Computed values

WC gives Ag4Al3 in No. 71 a theoretical band gap of 0.00 eV.
HSE06 predicts that Cd2In3AlO8 in No. 166 has a theoretical band gap of 2.71 eV.
r2SCAN+rVV10 predicts that MgNi4Sb in No. 216 has a theoretical band gap of 0.00 eV.
PBEsol predicts that CsCd4Bi3 in No. 123 has a theoretical band gap of 0.00 eV.
GW (G₀W₀@HSE06) gives Al5Bi2AsSb2 in No. 160 a theoretical band gap of 0.80 eV.
HSE06+D3(BJ) predicts that TiO3 in No. 63 has a theoretical band gap of 3.87 eV.
PBEsol+D3(BJ) gives Ga2Al3As5 in No. 119 a theoretical band gap of 1.26 eV.
LDA predicts that LiBiTe2 in No. 166 has a theoretical band gap of 0.97 eV.
mBEEF predicts that L10-ordered IrMn (+5.4% shear, axes [110] and [001]) has a theoretical band gap of 0.00 eV.
PBEsol+SOC gives quaternary Heusler MnCoNiSn in No. 216 a theoretical band gap of 0.00 eV.
HISS predicts that In3GaAs2P2 in No. 25 has a theoretical band gap of 1.32 eV.
HSE06 gives K2Na2HgAs2 in No. 166 a theoretical band gap of 1.28 eV.
r2SCAN+rVV10 predicts that MoAlO4 in No. 65 has a theoretical band gap of 0.00 eV.
HSE06 predicts that LaYLuAlO6 in No. 146 has a theoretical band gap of 6.08 eV.
HSE03 predicts that IrSb in No. 194 has a theoretical band gap of 0.00 eV.
HSE03 gives La2Ir2Cu in No. 71 a theoretical band gap of 0.00 eV.
revPBE0 predicts that MgCuP in No. 129 has a theoretical band gap of 1.35 eV.
SCAN+rVV10 predicts that Sn2S3Se in No. 31 has a theoretical band gap of 1.13 eV.
HSE06 predicts that Na2InSbBr6 in No. 146 has a theoretical band gap of 2.55 eV.
r2SCAN+SOC predicts that W2V2Si3Ge in Pm has a theoretical band gap of 0.00 eV.
HSE06 predicts that MnGaGe in No. 129 ([100] axis strained uniaxially by -0.8%) has a theoretical band gap of 0.00 eV.
vdW-DF-C09 gives LaRu2GeP in No. 107 (biaxially strained by +1% in the (001) plane) a theoretical band gap of 0.00 eV.
HISS gives TaV5Se4 in No. 65 a theoretical band gap of 0.00 eV.
GW (G₀W₀@HSE06) predicts that orthorhombic GeSe has a theoretical band gap of 1.41 eV. When it is measured, the band gap is 1.16 eV (orthorhombic).